Computed values

When tetragonal BaLaPt2 (P4/mmm) is calculated with r2SCAN, the avg. Bader charge (Ba) is 1.23 e, the avg. Bader charge (La) is 1.54 e and the avg. Bader charge (Pt) is -1.38 e.
We ran r2SCAN on monoclinic Ca3Al2Ge4 (C2/m) and found that its closest Al–Ge contact distance is 2.50 angstrom, its first-neighbor distance r(Ge–Ge) is 2.59 angstrom and its closest Ca–Ge contact distance is 2.93 angstrom.
When monoclinic Na3Tb2ScTe6 (C2/m) is calculated with r2SCAN+rVV10, the m*_DOS (electrons) is 1.3 m_e, the effective density of states at the conduction band edge at 300 K is 3.8e+19 cm⁻³, the energy separation to the next conduction band is 0.23 eV, the m_h* is 0.48 m_e, the valence-band density-of-states effective mass is 0.98 m_e and the N_V (300 K) is 2.4e+19 cm⁻³.
We ran r2SCAN+rVV10 on C13H9ClO2 (P-1) and found that its m_h* at 25° from [1−10] is 8.0 m_e, its m_h* at 18° from [110] is 10 m_e and its m_h* (17° from c) is 18 m_e.
We ran r2SCAN on orthorhombic MgPt8In2 (Immm) and found that its plasma frequency ω_p is 4.12 eV, its v_F,rms is 3.80 ×10⁵ m/s, its λ × ρ_0 is 13.3 ×10⁻¹⁶ Ω m², its smallest intraband plasma frequency is 3.62 eV, its max. plasma freq. is 4.63 eV and its resistivity–mean free path product along the best axis is 11.2 ×10⁻¹⁶ Ω m².
We ran r2SCAN on orthorhombic Li2Ce2Ge3 (Cmcm) and found that its bare intraband plasma frequency ħω_p is 1.34 eV, its minimum principal-axis bare plasma energy ħω_p,min is 0.91 eV, its lowest plasmon energy is 14.38 eV, its fraction of incident sunlight absorbed by an opaque specimen is 54 %, its VLT (10 nm film) is 26 % and its energy width ΔE of the hyperbolic window is 0.00 eV.
We ran r2SCAN on monoclinic Sr3Ta2O8 (C2/c) and found that its Ta 5d orbital occupancy per atom is 2.4, its centre of gravity of the occupied Ta 5d states with respect to the top of the valence band is -3.33 eV, its O 2p orbital occupancy per atom is 5.1 and its centre of gravity of the occupied O 2p states with respect to the top of the valence band is -1.95 eV.
When Co2ZnAl3 (P4/mmm) is calculated with r2SCAN, the density of states at the Fermi level is 0.22 per eV per atom.